oxygen adatom on oxygen-precovered molybdenum (110) (4.6 × 10¹⁴ preadsorbed atoms/cm²), simulation cell of 1.75 nm² in the surface plane by rev-vdW-DF2 (remark: this method missed its lab check on clean surfaces; the clean surface's cell may differ in width) -> change in adsorbate binding energy from the clean surface (positive = weakened, negative = strengthened) 0.17 eV
C segregated at the Σ9 (114)[1-10] symmetric tilt grain boundary in fcc Ir, one impurity atom per 1.25 nm² by PBEsol (remark: the same calculation in r2SCAN missed its lab check) -> impurity segregation energy at the preferred site with respect to an interstitial position in bulk Ir (negative = exothermic) -1.65 eV